Computed values

PBEsol on r2SCAN geometries gives sp²-bonded a-BN with one extra Sb atom (defect charge 0, ensemble average over cells) (remark: not checked against measurements; the glass is a bond-switching model; the guest binds to a flaw of the glass in some cells; a lower path may be missing; the glass settles at the lowest site, which raises the barrier; may be too low, as a lower state was found) a diffusion barrier for 10 Å of travel starting at the global-minimum site of 3.64 eV. rev-vdW-DF2//r2SCAN+rVV10 predicts that the reaction Fe* + 3 F* + 3 HCl(g) → Fe vacancy + FeCl3(g) + 3 HF(g) at a top Fe atom (originally bonded to 5 F) on fivefold site on the (011̄2) surface of FeF₃ (surface unit cell of 1.33 nm²) (remark: r2SCAN+rVV10 missed its lab check on which materials etch) has an overall energy of reaction per atom etched of 2.83 eV. HSE06 gives Ti on Hf's site next to interstitial N in monoclinic HfO2 [P21/c] (net spin 1 μB at charge -2 and 0 μB at charge -3, in a metastable form at charge -2) (remark: one charge is never the lowest (negative U); the same atoms are lower as another defect; such barriers missed their lab check, and real ones can be far lower) a classical electron trapping barrier from configuration-coordinate potential energy curves, defect charge -2 before capture of 0.42 eV and an activation barrier for capture of an electron at charge -2, Marcus model of 0.19 eV. HSE06 predicts that the complex formed by a vanadium atom occupying a Si lattice site and a Si-on-C antisite in 4H-SiC (4H polytype, charge 0, spin 1/2, on the quasi-cubic site of C and the quasi-cubic site of Si, about C1 symmetry, nucleus: Si with 4 C at 1.86 to 1.94 Å, 2.68 Å from the atom with the most spin) has a Voronoi spin population of the atom of 0.013 electrons, an integrated s spin density inside the atomic PAW sphere of 0.003 electrons, a p-projected spin magnetization within the atom's PAW sphere of -0.001 electrons and an atomic d spin population ρd (PAW sphere) of 0.006 electrons. RPBE on r2SCAN geometries predicts that interstitial Ti in amorphous Pd₈₀Si₂₀ (relaxation started from the biggest holes in the network, averaged over sites) (remark: not checked against measurements; a learned potential made the glass) has an E_sol vs. bulk Ti of -1.10 eV. HSE06 predicts that substitutional Li (Li_{C}) in cubic diamond (C) (net magnetization 1 μB (q = -2), 0 μB (q = -3)) (remark: an unsure charge correction; such values missed their lab check) has a structural relaxation energy of the q = -2 state from the atomic positions of the q = -3 state of 0.19 eV, a S (q = -2, from the q = -3 geometry) of 2.8, an effective phonon energy ħΩ in charge state -2, along the -2/-3 configuration coordinate of 68 meV, a structural relaxation energy of the q = -3 state from the atomic positions of the q = -2 state of 0.25 eV, a S (q = -3, from the q = -2 geometry) of 2.9 and an effective phonon energy ħΩ in charge state -3, along the -2/-3 configuration coordinate of 87 meV. r2SCAN+rVV10 predicts that Hf₀.₅Zr₀.₅O₂ in the tetragonal P42/nmc structure with La replacing 6.25% of the cations and Cl replacing 3.12% of the anions (fully relaxed Hf₁₅Zr₁₅La₂O₆₂Cl₂ supercell, one special quasi-random structure) (remark: this method missed its lab check; the tetragonal cell is distorted, and is tetragonal only on average) has an energy above the polar orthorhombic phase (Pca2_1) of 28.9 meV per formula unit. r2SCAN+rVV10 predicts that the reaction WF6 → WF5* + F* (dissociative adsorption) on bare Nb(110) (1.23 nm² cell) (remark: a structure isn't fully relaxed; other bonds change too) has a d(W–F) at the TS (bond cleaved) of 2.44 Å and a lower bound on ν‡ (imaginary mode, absolute value) of 118 cm-1.